First-principles data

Compound	Case	Functional	Remark	Segregation energy from the ninth atomic layer to the top atomic layer (negative if favourable) [eV]	Segregation energy from the ninth atomic layer to the second atomic layer (negative if favourable) [eV]	Segregation energy from the ninth atomic layer to the third atomic layer (between the dimer rows) (negative if favourable) [eV]	Segregation energy from the ninth atomic layer to the fourth atomic layer (between the dimer rows) (negative if favourable) [eV]	Segregation energy from the ninth atomic layer to the fourth atomic layer (under a dimer row) (negative if favourable) [eV]	Segregation energy from the ninth atomic layer to the sixth atomic layer (negative if favourable) [eV]
clean Si(001)-2×1, strained by −3.0% in its plane	neutral C atom on Si's site, 2.22 nm² cell	HSE06-D3(BJ)//r2SCAN+rVV10	r2SCAN+rVV10 missed its lab check	-0.45	-0.12	0.36	0.29	-0.62	-0.05